Calculated properties

crystal  symmetry  case  theory  remark  result  experiment
AlCo2Pr2  No. 71  -  DFT-PBEsol  -  crystallographic density D_x 7.30 g cm⁻³; energy relative to competing phases 67 meV/atom; electronic density of states at the Fermi level N(E_F) 0.82 per eV per atom  -
Sr3Ga4  Immm  -  DFT-r2SCAN  -  net spin moment 0.00 μB/atom  -
Sc31GaO64  No. 8  -  DFT-HSE06  -  theoretical band gap with SOC 5.28 eV  -
tarbuttite (Zn2PO5H)  -  (001) face  HSE06, as a correction to r²SCAN+rVV10  -  HSE06 ionisation potential (IP) 8.24 eV; hybrid-functional (HSE06) electron affinity at the most stable facet 2.82 eV  -
SiTe  No. 164  -  r²SCAN+rVV10  -  theoretical band gap 0.00 eV  SiTe (amorphous): optical gap = 1.24 eV (mobility edge to mobility edge transition, pump-probe reflectivity)
CsICl2  R-3m  -  DFT-HSE06  -  theoretical direct band gap 3.59 eV; theoretical band gap with SOC 3.18 eV  -
RhCo2Mn3As3  No. 38  -  DFT-r2SCAN  -  crystallographic density D_x 8.14 g cm⁻³; energy relative to competing phases 32 meV/atom; cohesive energy 4.05 eV/atom; electronic density of states at the Fermi level N(E_F) 0.36 per eV per atom  -
Bi3TeS6  P21/m  (001) surface  the study of adsorption in BEEF-vdW (on RPBE's structures)  -  Bayesian error estimate σ for the adsorption energy of hydrogen (BEEF-vdW) 0.06 eV  -
(10-10)-oriented Ga3Ti5Mg surface  No. 193  -  RPBE  -  RPBE E_ads(H2O, molecular) -0.54 eV  -
(112)-oriented AlNi6W surface  No. 123  -  DFT-r2SCAN  -  r²SCAN adsorption energy E_ads of molecularly adsorbed H2S -0.86 eV  -
Zn2SiTe4  No. 121  -  DD-r²SCANH with spin-orbit coupling  -  theoretical band gap 1.87 eV  -
GaSc3O6  No. 206  -  DFT-r2SCAN  -  crystallographic density D_x 4.38 g cm⁻³; energy relative to competing phases 45 meV/atom; cohesive energy 6.57 eV/atom  -
MoY2O6  No. 19  element: O  DFT-r2SCAN  -  O vacancy formation energy E_vac at the surface 4.25 eV  -
Mn3Ge  No. 63  -  DFT-r2SCAN  the magnetic order is undecided  net spin moment 0.00 μB/atom  Mn3Ge (D0_22, I4/mmm): saturation moment per atom = 0.23 μB (298 K, composition Mn3.4Ge)
Na3Sr2TaO6  C2/m  -  a fit to the RPA's screening (on r²SCAN's bands)  -  inverse screening length 1.33 Å⁻¹  -
Cu2CaGe2  No. 139  -  DFT-r2SCAN  -  theoretical band gap 0.00 eV  -